DFT results

Q: What does RPBE on rescaled rev-vdW-DF2 geometries give for a single Si-for-Ta substitution 0.9 Å deep in the N-terminated ε-TaN(10-11) slab (remark: the same calculation in rev-vdW-DF2 missed its lab check on pure metals)?
A: The substitution energy E_sub (Si on the Ta site, elemental solid reference states) is 1.73 eV and the seg. energy (ref. like site at depth 3.3 Å, negative favors this site) is -0.84 eV.

Task: estimate the HSE06 ΔSCF on r2SCAN+rVV10 geometries result for a surface O atom (bonded to 2 Zr, and to C of the adsorbate; level with the adsorbate-free surface's top heavy atom) beside intact adsorbed acetylacetone (enol) on bare monoclinic ZrO2(-111) (coverage 0.75 per nm²) (remark: its lab check passed, but had no case like this; at best metastable, as a reacted form is lower).
Answer: O 1s binding energy (referenced to the vacuum level of the adsorbate-free surface, calibrated to one measured line) 536.12 eV and O 1s chemical shift referenced to the substrate's own O 1s line 0.94 eV

Q: What does r2SCAN give for a Si dangling bond (backed by two O and one Ge) near the interface of SiO2 on Ge(001) (1.1 Å into the amorphous SiO2 from interface 2, total charge 0, reaction: Si• + HF → Si-F + H) (remark: one path at one site in one model; the released atom ends up bonded, not free; not checked against measurements)?
A: The Ea,fwd is 0.13 eV.

Task: estimate the scalar-relativistic CCSD(T) result for an isolated neutral Li–Zr atom pair (vs. Ecm, classical scattering on the repulsive part of V(r), lowest state found) (remark: not checked against measurements).
Answer: diffusion cross-section Q⁽¹⁾ at E = 100 eV 2.05 Å², diffusion cross-section Q⁽¹⁾ at E = 300 eV 1.03 Å², diffusion cross-section Q⁽¹⁾ at E = 1000 eV 0.434 Å² and diffusion cross-section Q⁽¹⁾ at E = 3000 eV 0.160 Å²